First-principles data

Within r2SCAN+rVV10, a surface Ir atom (bonded to 9 Ir, and to C of the adsorbate; 1.2 Å below the adsorbate-free surface's top heavy atom; one of 2 alike) beside intact adsorbed C2H2 on Ir(111) surface with a 1/4 ML (2×2) oxygen overlayer in fcc hollow sites (at a coverage of 0.98/nm²) (remark: a bond of the surface opens) is found to have a minimum Ir–Ir bond length of 2.66 Å, a longest Ir–Ir bond length of 2.77 Å and an Ir–C bond length to the adsorbate of 2.11 Å.
The reaction GeH4(g) + Cl* → GeH3* + HCl(g) (exchange with a surface group; the two bonds swap partners) at a surface Ge atom on Cl/Ge(001)-(2×1) (in-plane supercell area 2.56 nm²) was studied in transition-state theory on ωB97M-V//r2SCAN+rVV10 (remark: not checked against measurements), where its log10 of the reaction rate per free site in s⁻¹ from the gas at 1 Torr and 300 °C equals -9.2, its log10 of the reaction rate per free site in s⁻¹ from the gas at 1 Torr and 400 °C equals -7.4 and its log10 of the reaction rate per free site in s⁻¹ from the gas at 1 Torr and 500 °C equals -6.0.